compound  space group  method  result  experiment
trigonal Al2As3GaIn3Sb3  P31m, No. 157  GAM  Hill shear modulus 26.04 GPa; VRH-averaged elastic modulus E 64.40 GPa; highest phonon frequency at q = 0 for the cell used in the calculation 300.9 cm-1; mixing energy relative to InGaAsSb and InAlAsSb in the P3m1 structure 0.297 meV atom⁻¹; Poisson's ratio νH in the Hill approximation 0.237; HV (empirical estimate) 3.932 GPa  -
tetragonal CoPt  I4_1/amd, No. 141  EAM (force field)  Hill shear modulus 65.32 GPa; VRH-averaged elastic modulus E 179.8 GPa; C11 290.5 GPa; C12 219.1 GPa; C13 216.7 GPa; C33 297.3 GPa  CoPt (phase not stated): Young's modulus 196.13 GPa (tempered after quenching, partly ordered)
rhombohedral Hf3Sb4Ta  R3, No. 146  PET-OMat-S (machine-learned potential)  Hill shear modulus 46.92 GPa; VRH-averaged elastic modulus E 123.7 GPa; highest phonon frequency at q = 0 for the cell used in the calculation 196.0 cm-1; mixing energy relative to HfSb and TaSb in the P213 structure 7.800 meV atom⁻¹; Poisson's ratio νH in the Hill approximation 0.318; polycrystalline longitudinal sound velocity 3.914 km s⁻¹  -
Y3ScRu6Ni2  R3m  MACE-MPA-0 (machine-learned potential)  Hill shear modulus 46.01 GPa; VRH-averaged elastic modulus E 125.1 GPa; highest phonon frequency at q = 0 for the cell used in the calculation 257.4 cm-1; mixing energy relative to Sc2Ru3Ni and Y2Ru3Ni in the R-3m structure 4.798 meV atom⁻¹; Poisson's ratio νH in the Hill approximation 0.360; polycrystalline longitudinal sound velocity 5.008 km s⁻¹  -
monoclinic Br6NaTa  C2/m, No. 12  rVV10  Hill shear modulus 7.13 GPa; VRH-averaged elastic modulus E 18.54 GPa; Poisson's ratio νH in the Hill approximation 0.300  -
tetragonal Co2GeNi4Pt2Si3  I4mm, No. 107  PET-OMat-S (machine-learned potential)  Hill shear modulus 62.29 GPa; VRH-averaged elastic modulus E 168.8 GPa; highest phonon frequency at q = 0 for the cell used in the calculation 459.1 cm-1; mixing energy relative to CoPtNi2Ge2 and CoPtNi2Si2 in the P4mm structure 3.896 meV atom⁻¹; Poisson's ratio νH in the Hill approximation 0.355; polycrystalline longitudinal sound velocity 5.248 km s⁻¹  -
monoclinic Ca2InLaSSe3  Pm, No. 6  r²SCAN  Hill shear modulus 23.80 GPa; VRH-averaged elastic modulus E 61.14 GPa; mixing energy relative to Ca2LaInSe4 and Ca2LaInS4 in the P2/m structure 2.092 meV atom⁻¹; Poisson's ratio νH in the Hill approximation 0.284; polycrystalline longitudinal sound velocity 4.191 km s⁻¹; isotropic aggregate VS 2.301 km s⁻¹  -
cubic AlPtTa  F-43m, No. 216  PBEsol  Hill shear modulus 84.02 GPa; VRH-averaged elastic modulus E 219.5 GPa; C11 274.6 GPa; C12 146.1 GPa; C44 100.6 GPa; Poisson's ratio νH in the Hill approximation 0.306  -
monoclinic N6TaTi5  C2/m, No. 12  SevenNet-l3i5 (machine-learned potential)  Hill shear modulus 126.7 GPa; VRH-averaged elastic modulus E 332.6 GPa; Poisson's ratio νH in the Hill approximation 0.313; polycrystalline longitudinal sound velocity 8.087 km s⁻¹; isotropic aggregate VS 4.221 km s⁻¹; ΘD (elastic) 656.6 K  -
tetragonal Ag5InSr  I-4m2, No. 119  SevenNet-0 (machine-learned potential)  Hill shear modulus 16.23 GPa; VRH-averaged elastic modulus E 44.72 GPa; C11 78.28 GPa; C12 52.85 GPa; C13 44.39 GPa; C33 110.5 GPa  -
Zr2Ni3CuGa2  P3m1  SevenNet-0 (machine-learned potential)  Hill shear modulus 37.52 GPa; VRH-averaged elastic modulus E 103.9 GPa; C11 201.2 GPa; C12 132.6 GPa; C13 115.6 GPa; C33 222.4 GPa  -
orthorhombic Hf3O8Ti  Immm, No. 71  HSE06  Hill shear modulus 110.9 GPa; VRH-averaged elastic modulus E 286.3 GPa; mixing energy relative to TiO2 and HfO2 in the P42/mnm structure 22.09 meV atom⁻¹; Poisson's ratio νH in the Hill approximation 0.291; polycrystalline longitudinal sound velocity 6.769 km s⁻¹; isotropic aggregate VS 3.677 km s⁻¹  -